layered perovskite potassium tetrafluoronickelate by HSE06 => energy of formation -2.74 eV/atom
Ag2TiBr6 (P-31m) by r²SCAN+rVV10 => energy of formation -0.90 eV/atom
KAu2I3 (C2/m) by r²SCAN+rVV10 => net moment 0.00 μB/atom
LiFeF5 (C2/c) by r²SCAN+U => calculated band gap 1.67 eV
Cs2ScInF6 (Fm-3m) by HSE06 => calculated least direct gap 5.30 eV
LiMnS2 (I-42d) by r²SCAN+rVV10 => largest atomic moment 3.51 μB, magnetisation 0.00 T, size of the spin polarisation at Fermi level 0.0 %, lead of parallel spins over the best other order -6.9 meV per magnetic atom
(C6H8O4)(Br2) (P-1) by r²SCAN+D4 => calculated least direct gap 2.56 eV
Mg2Ru5Sn3 (P4/mmm) by r²SCAN (remark: the magnetic order is undecided) => net moment 0.07 μB/atom
MnTiO4 (Cmmm) by r²SCAN+rVV10 => energy of formation -2.71 eV/atom
SrPdSi3 (I4mm) by r²SCAN => net moment 0.00 μB/atom
MgBeH4 (I-4) by r²SCAN => volume 11.1 Å³/atom
LaYI3 (C2/m) by r²SCAN+rVV10 => density 5.18 g/cm³, cohesive energy 3.96 eV/atom
BiB2O3F3 (P1) by r²SCAN => net moment 0.00 μB/atom
Ce3Np2O10 (R-3m) by r²SCAN (remark: the magnetic order is undecided) => net moment 0.40 μB/atom
Ni2ZnSn (Fm-3m) by PBE => density 8.97 g/cm³, energy above competing phases 69 meV/atom, cohesive energy 3.63 eV/atom, states at Fermi level 0.46 per eV per atom
CoFeVO4 (Imma) by r²SCAN => net moment 0.00 μB/atom
KMg2InS4 (I-42m) by r²SCAN => energy of formation -1.31 eV/atom
FrLiMgI4 (P4/nbm) by HSE06 => calculated least direct gap 4.82 eV
Cs2AgAuS2 (Pmma) by r²SCAN => energy of formation -0.86 eV/atom
Sc2CdC (P63/mmc) by r²SCAN => energy of formation -0.52 eV/atom
Ni3Bi2Se2 (R-3m) by r²SCAN+rVV10 => energy of formation -0.17 eV/atom
orthorhombic distrontium silicide by HSE06 => calculated least direct gap 0.81 eV
Cs3Al2F9 (R3m) by HSE06 => calculated band gap 9.17 eV
Rh2VSb (I4/mmm) by r²SCAN => shear modulus 95 GPa, Young's modulus 245 GPa
ScCo2In (Fm-3m) by PBE => energy of formation -0.23 eV/atom
NaGaSn2 (C2221) by r²SCAN => calculated band gap 0.40 eV
Sr2LuTaO6 (Fm-3m) by HSE06 => calculated band gap 5.11 eV
Ni3O4 (C2/m) by r²SCAN+U => largest atomic moment 1.39 μB, magnetisation 0.68 T, size of the spin polarisation at Fermi level 100 %, lead of parallel spins over the best other order 23 meV per magnetic atom
Cu3Au-type Mn3Ge by r²SCAN => gain of a non-collinear order over the lowest collinear one 94.7 meV per magnetic atom, gain of a non-collinear order with the crystal held 113.4 meV per magnetic atom, gain of the lowest order found, collinear or not, over the try's own 123.6 meV per magnetic atom, angle between the nearest spins that lie on no one line 108 °, net moment per magnetic atom with spins free to turn 1.23 μB, magnetisation with spins free to turn 0.77 T
Th2Pd5In4 (R3m) by r²SCAN => energy above competing phases 41 meV/atom, states at Fermi level 0.57 per eV per atom
nickel(III) phosphate (P3121) by r²SCAN (remark: the magnetic order is undecided) => net moment 0.50 μB/atom
Sr2Ge5S12 (P1) by r²SCAN => density 3.10 g/cm³, energy above competing phases 81 meV/atom, cohesive energy 3.85 eV/atom